{"formula": "ruthenium titanium vanadium oxide RuTiV2O8", "sg": "Cm", "xc": "DFT (PBEsol)", "mean distance between the ruthenium site and the 6 closest atoms [Å]": 1.974}